NiAu3 (P4/mmm); HSE06 hybrid DFT (remark: doubtful: it includes the strain energy of another functional's geometry); formation energy per atom 0.09 eV atom⁻¹